Simulation summary

| Crystal | Space group | System | lab value | Method | Result |
|---|---|---|---|---|---|
| CsHg2I5 (cesium mercury iodide) | R3 | - | - | r2SCAN+rVV10 | crystal density 5.60 g/cc; cohesive energy per atom 1.90 eV per atom |
| Cs2PtIrO4 (cesium platinum iridium oxide) | Amm2 | - | - | DFT (r2SCAN) | crystal density 5.98 g/cc; cohesive energy per atom 4.27 eV per atom |
| anatase HfO2 | I41/amd | no spin | HfO2 (monoclinic, P21/c): cohesive energy 7.6959 eV per atom (0 K); HfO2 (tetragonal, P42/nmc): density 10.1 g/cm³ | DFT (PBE) | crystal density 8.13 g/cc; cohesive energy per atom 7.68 eV per atom |
| K2HgSnTe4 (potassium mercury tin telluride) | I-42m | - | - | r2SCAN+rVV10 | crystal density 5.58 g/cc; formation energy with respect to competing phases -24 meV atom⁻¹; cohesive energy per atom 2.70 eV per atom |
| Ba3CaAs3 (barium calcium arsenide) | R3c | treated as non-magnetic | - | HSEsol | crystal density 5.05 g/cc |
| β-arsenic telluride | - | - | As2Te3 (monoclinic, C2/m): density 6.25 g/cm³ | r2SCAN+D4 | crystal density 6.20 g/cc; formation energy with respect to competing phases 19 meV atom⁻¹ |
| intermetallic Fe2Co2Al | R-3m | - | - | DFT (r2SCAN) | crystal density 7.34 g/cc; formation energy with respect to competing phases 40 meV atom⁻¹; cohesive energy per atom 4.76 eV per atom; DOS at the Fermi level 0.41 per eV per atom |
| Sr2ZnO2Br2 | I4/mmm | - | - | r2SCAN+rVV10 | crystal density 5.25 g/cc; formation energy with respect to competing phases 5 meV atom⁻¹; cohesive energy per atom 4.45 eV per atom |
| TiVC2 | Fd-3m | - | - | DFT (r2SCAN) | crystal density 5.39 g/cc; formation energy with respect to competing phases 24 meV atom⁻¹; cohesive energy per atom 6.91 eV per atom; DOS at the Fermi level 0.37 per eV per atom |
| PdAu3Sn6 | P3m1 | - | - | DFT (r2SCAN) | crystal density 9.91 g/cc; formation energy with respect to competing phases 23 meV atom⁻¹; cohesive energy per atom 3.56 eV per atom; DOS at the Fermi level 0.37 per eV per atom |
| spinel Y2CdS4 | Fd-3m | - | density 3.94 g/cm³ (spinel, X-ray density) | r2SCAN+rVV10 | crystal density 3.95 g/cc; formation energy with respect to competing phases 6 meV atom⁻¹; cohesive energy per atom 5.14 eV per atom |
| RbAgZrTe3 (rubidium silver zirconium telluride) | P2_1/m | - | - | r2SCAN+rVV10 | crystal density 5.75 g/cc; formation energy with respect to competing phases -45 meV atom⁻¹; cohesive energy per atom 3.87 eV per atom |
| SrGa4 | I4/mmm | - | - | DFT (r2SCAN) | crystal density 5.82 g/cc; formation energy with respect to competing phases -52 meV atom⁻¹; cohesive energy per atom 3.11 eV per atom; DOS at the Fermi level 0.18 per eV per atom |
| Ti2TcMn | Fm-3m | - | - | DFT (PBEsol) | crystal density 7.57 g/cc; DOS at the Fermi level 0.79 per eV per atom |
| NbI2BrCl | Pmmm | - | - | r2SCAN+rVV10 | crystal density 4.75 g/cc; formation energy with respect to competing phases 43 meV atom⁻¹; cohesive energy per atom 3.43 eV per atom |
| Co4U2O9 (cobalt uranium oxide) | P3c1 | - | - | r2SCAN+U | crystal density 7.78 g/cc; formation energy with respect to competing phases 43 meV atom⁻¹ |
| Rb2Cu3V2S8 (rubidium copper vanadium sulfide) | C2 | - | - | DFT (r2SCAN) | crystal density 3.27 g/cc; formation energy with respect to competing phases 39 meV atom⁻¹; cohesive energy per atom 4.03 eV per atom; DOS at the Fermi level 0.52 per eV per atom |
| Sr2PCl | I4_1/amd | - | - | DFT (r2SCAN) | crystal density 3.37 g/cc; formation energy with respect to competing phases -44 meV atom⁻¹; cohesive energy per atom 4.03 eV per atom |
| intermetallic BaRh3Pb2 | P6/mmm | - | - | DFT (r2SCAN) | crystal density 10.71 g/cc; cohesive energy per atom 4.31 eV per atom; DOS at the Fermi level 0.38 per eV per atom |
| titanium dioxide | P-3m1 | - | TiO2 (rutile, P42/mnm): density 4.23 g/cm³ (from specific gravity), cohesive energy 6.6 eV per atom | DFT (r2SCAN) | crystal density 3.64 g/cc; cohesive energy per atom 6.61 eV per atom |
| niobium tetrabromide | C2/m | - | NbBr4 (phase not stated): density 4.72 g/cm³ | DFT (PBE) | crystal density 3.72 g/cc; formation energy with respect to competing phases -10 meV atom⁻¹; cohesive energy per atom 3.42 eV per atom |
| KEuTiO4 (potassium europium titanium oxide) | P4/nmm | - | - | DFT (r2SCAN) | crystal density 5.27 g/cc; cohesive energy per atom 5.74 eV per atom |
| ZrMnGe (zirconium manganese germanide) | P-62m | - | - | DFT (PBE) | crystal density 7.24 g/cc; formation energy with respect to competing phases 9 meV atom⁻¹; cohesive energy per atom 5.19 eV per atom; DOS at the Fermi level 0.55 per eV per atom |
| (SBrF2)(AsF6) | P1 | - | - | r2SCAN+D4 | crystal density 3.26 g/cc; formation energy with respect to competing phases 16 meV atom⁻¹ |
| Mg(OH)Cl | P21/m | - | - | vdW-DF3-opt2 | crystal density 2.28 g/cc; formation energy with respect to competing phases 6 meV atom⁻¹ |
| intermetallic Sc2PtAl3 | P6_3/mmc | - | - | DFT (r2SCAN) | crystal density 5.87 g/cc; formation energy with respect to competing phases -13 meV atom⁻¹; cohesive energy per atom 4.98 eV per atom; DOS at the Fermi level 0.62 per eV per atom |
| Gd2Co5B2 (gadolinium cobalt boride) | R-3m | - | - | DFT (r2SCAN) | crystal density 9.31 g/cc; formation energy with respect to competing phases 49 meV atom⁻¹; cohesive energy per atom 5.15 eV per atom; DOS at the Fermi level 0.62 per eV per atom |
| Cu2Sb-type MnAlGe | P4/nmm | - | density 5.65 g/cm³ (tetragonal) | DFT (r2SCAN) | crystal density 5.76 g/cc; formation energy with respect to competing phases 20 meV atom⁻¹; cohesive energy per atom 3.76 eV per atom; DOS at the Fermi level 0.31 per eV per atom |
| K2PdH2 (potassium palladium hydride) | Immm | - | - | DFT (PBE) | crystal density 3.27 g/cc; formation energy with respect to competing phases 237 meV atom⁻¹; cohesive energy per atom 2.02 eV per atom; DOS at the Fermi level 0.22 per eV per atom |
| YFeO3 | P63/mmc | - | YFeO3 (perovskite, Pnma): density 5.667 g/cm³ (from unit-cell volume) | r2SCAN+rVV10 | crystal density 5.15 g/cc; formation energy with respect to competing phases 54 meV atom⁻¹; cohesive energy per atom 6.38 eV per atom |
| LiReO4 | P1 | - | LiReO4 (P-1): density 4.81 g/cm³ | DFT (PBE) | crystal density 2.36 g/cc; formation energy with respect to competing phases 30 meV atom⁻¹; cohesive energy per atom 5.56 eV per atom |
| Zr3Cu4Ge2 (zirconium copper germanide) | P-62m | - | - | DFT (PBE) | crystal density 7.71 g/cc; formation energy with respect to competing phases -22 meV atom⁻¹; cohesive energy per atom 4.96 eV per atom; DOS at the Fermi level 0.40 per eV per atom |